[r²SCAN+D3(BJ)] Bi2O2Se in I4/mmm, -0.5% uniaxial deformation along [100]: E(ε) − E(0) = 0.192 meV atom⁻¹, applied uniaxial stress (σ > 0 for tension) = -0.666 GPa
[PBEsol] Co2SrGe2 in I4/mmm: calculated bandgap energy = 0.0 eV
[r2SCAN] AlGa3N3As in P3m1: average volume per atom = 14 Å3/atom
[SevenNet-l3i5+D3(BJ) (machine-learned potential)] Nb2Ca4O9 in P6_3/m: average volume per atom = 14 Å3/atom
[PBEsol+D3(BJ)] Zn2K3RbAs2H2 in Pm, -3.6% uniaxial deformation along [001]: calculated bandgap energy = 1.6 eV
[PET-OMAD-S (machine-learned potential)] CdRh5 in P4/mmm, +1.2% uniaxial deformation along [110]: average volume per atom = 14 Å3/atom
[HSE06] BiInRb2Br6 in R3: formation energy = -1.3 eV/atom
[TPSS] Co3Ta4 in P6/mmm: average volume per atom = 14 Å3/atom
[HISS] La2Y2PSbBi2 in P2/m: calculated bandgap energy = 0.0 eV
[HSE12s] Sn2GaPtBa in Fmm2: average volume per atom = 25 Å3/atom
[HSE06] Ta4AuC2P in P-6m2: mean density of states in a window of roughly ±0.2 eV centred on E_F = 0.323 states/eV per atom
[rVV10] CuSi2 in P4/mmm: lowest optical phonon frequency at Γ (imaginary shown as negative) = 46.96 cm-1